DFT (r2SCAN) gives interstitial O near the interface of Al2O3 on cation-terminated In0.5Ga0.5As(001) (0.8 Å into the In0.5Ga0.5As from interface 2, the lower cation-terminated (001) face of In0.5Ga0.5As against Al2O3, bonded to 1 As + 1 In at charge 0, bonded to 1 Ga + 2 In at charge -2) (remark: one site in one model; shallow levels aren't counted) an equilibrium defect charge state across the full band gap of In0.5Ga0.5As of 0.00 e.
HISS gives an As vacancy near the interface of pseudomorphic In0.5Al0.5As on In0.5Ga0.5As(001) (6.6 Å into the In0.5Ga0.5As from interface 1, at a site bonded to 2 Ga + 2 In) (remark: one site in one model; shallow levels aren't counted) an equilibrium defect charge state across the full band gap of In0.5Ga0.5As of 1 e.